Simulation summary

Within PBEsol ΔSCF on r2SCAN+rVV10 geometries, a surface Co atom (bonded to H and 7 Si; 0.5 Å below the adsorbate-free surface's top heavy atom) beside reacted HI (split into I (on Co and Si) and H (on Co)) on uncovered (111) face of CoSi₂ with a terminal silicon–cobalt–silicon trilayer (adsorbate coverage of 0.91 per nm²) (remark: its lab check passed, but had no case like this; other products may be lower) is found to have a Co 2p3/2 binding energy shift relative to the substrate peak of -0.04 eV.

A surface Co atom (bonded to 9 Co, and to O of the adsorbate; 0.1 Å above the adsorbate-free surface's top heavy atom; one of 6 alike) beside reacted O2 (split into 2 × O (on Co)) on clean Co(0001) (adsorbate coverage of 1.19 per nm²) was studied in r2SCAN ΔSCF on r2SCAN+rVV10 geometries (remark: other products may be lower; about the mean of a spin-split line), where its Co 2p3/2 binding energy shift relative to the substrate peak equals 0.03 eV, its ΔBE_initial(Co 2p3/2) vs. substrate peak equals 0.01 eV and its relaxation contribution to the Co 2p3/2 chemical shift with respect to the substrate peak equals 0.02 eV.